First-principles data

At the DFT-r2SCAN level, hexagonal diamond Sn (space group P63/mmc) shows an enthalpy of formation of 0.02 eV atom⁻¹. Measurements on Sn (grey, Fd-3m) find a formation enthalpy of -2.1 kJ/mol (relative to white Sn).

According to r²SCAN+rVV10, Na$_{2}$Ru(OH)$_{6}$ (space group P-3, #147) has an EFG tensor eigenvalue V$_{zz}$ for Na of 0.86 ×10²¹ V/m², an EFG asymmetry parameter η at the Na site of 0.00, an unsigned quadrupole coupling constant (QCC) of Na of 2.16 MHz, a highest Na NQR frequency of 1.08 MHz, an EFG tensor eigenvalue V$_{zz}$ for Ru of -23.5 ×10²¹ V/m² and an EFG asymmetry parameter η at the Ru site of 0.02.